Simulation summary

## manganese cobalt platinum nitride (MnCo₂PtN) in P4/mmm
DFT (r2SCAN) results
states at Fermi level with spin-orbit coupling: 0.53 per eV per atom
cohesive energy with spin-orbit coupling: 4.75 eV/atom

## yttrium ruthenium phosphide (YRu₂P₂) in I4/mmm
DFT (r2SCAN) results
resistivity times mean free path along worst axis: 20.1 ×10⁻¹⁶ Ω m²

## K2TlSmI6 in R3
hybrid DFT (HSE06) results
remark: 4f levels left out
computed least direct gap: 3.86 eV
computed band gap with spin-orbit coupling: 3.50 eV
computed least direct gap with spin-orbit coupling: 3.57 eV

## rubidium indium sulfide (RbInS₂) in I4/mcm
r2SCAN+rVV10 shifted to the HSE06 gap results
refractive index at 589 nm (across c): 2.18
refractive index at 589 nm (along c): 2.38

## titanium niobium sulfide (Ti₃NbS₈) in R-3m
r2SCAN+rVV10 results
electrons per atom (filled shells, Ti 3d): 2.7
electrons per atom (filled shells, Nb 4d): 3.8
electrons per atom (filled shells, S 3p): 4.5
band centre from the Fermi level (filled shells, S 3p): -3.36 eV

## thallium gold indium bromide (Tl₂AuInBr₆) in P1
r2SCAN+rVV10 shifted to the HSE06 gap results
onset of direct absorption at 1 per μm: 3.12 eV
computed onset above band gap: 0.36 eV
onset of direct absorption at 10 per μm: 3.63 eV
direct absorption at 589 nm: 0.00 per μm
efficiency of an ideal solar cell 0.5 μm thick by direct absorption: 2.9 %

## Sc₆Ir₅Cu intermetallic in Immm
DFT (r2SCAN) results
elastic constant (C44): 79.3 GPa
elastic constant (C55): 26.1 GPa
elastic constant (C66): 78.5 GPa

## ordered Au₂Sn₀.₅Ge₀.₅ in P-1
DFT (r2SCAN) results
volume: 20.2 Å³ per atom

## MgZr₃Ni₈ intermetallic in R3m
DFT (r2SCAN) results
mean Bader basin volume (Mg): 5.5 Å³
mean Bader basin volume (Zr): 13.9 Å³
mean Bader basin volume (Ni): 14.3 Å³

## TiMnPt₂ intermetallic in Pmmm
DFT (r2SCAN) results
computed band gap: 0.00 eV

## ScMgCu in P-62m
DFT (r2SCAN) results
daylight through a 10 nm film: 34 %
width of hyperbolic range: 0.00 eV
mean interband ε2 from 800 to 2500 nm: 35

## CuPt-ordered GaAs₀.₅P₀.₅
DFT (r2SCAN) results
distance to the next valence band: 0.00 eV